First-principles data

At the GGA-PBE level, BaCa3 (Fm-3m) shows a G$_{VRH}$ of 8.77 GPa, a Hill-averaged Young's modulus of 22.37 GPa, a C$_{11}$ of 21.68 GPa, a C$_{12}$ of 14.15 GPa, a C$_{44}$ of 15.27 GPa and a ν$_{VRH}$ of 0.276.
At the MACE-MPA-0 (machine-learned potential) level, Fe5Pt2Ni4Ag (Pmm2) shows a G$_{VRH}$ of 77.69 GPa, a Hill-averaged Young's modulus of 204.1 GPa, a ν$_{VRH}$ of 0.314, a polycrystalline longitudinal sound velocity of 5.124 km s⁻¹, a transverse elastic wave velocity in the polycrystal of 2.671 km s⁻¹ and a θ$_{D}$ from elastic constants of 379.8 K.
At the PET-OMat-S (machine-learned potential) level, IrCoSi$_{4}$ (R$\bar{3}$m) shows a G$_{VRH}$ of 46.31 GPa, a Hill-averaged Young's modulus of 127.2 GPa, a C$_{11}$ of 223.8 GPa, a C$_{12}$ of 110.5 GPa, a C$_{13}$ of 158.7 GPa and a C$_{33}$ of 214.5 GPa.
According to MACE-MPA-0 (machine-learned potential), La$_{3}$Al (Pm$\bar{3}$m) has a G$_{VRH}$ of 23.91 GPa, a Hill-averaged Young's modulus of 58.77 GPa, a C$_{11}$ of 61.83 GPa, a C$_{12}$ of 23.33 GPa, a C$_{44}$ of 27.63 GPa and a ν$_{VRH}$ of 0.229.